DFT results

| formula | space group | functional | remark | result |
|---|---|---|---|---|
| ScAsS4 | P-1 | r2SCAN+rVV10 | the crystal is unstable | energy to give off solid S -0.60 eV per S atom |
| monoclinic K₂TiS₃ | C2/c, No. 15 | r²SCAN | - | energy to give off solid S 1.61 eV per S atom; mass that the first step gives off as S 4.3 % |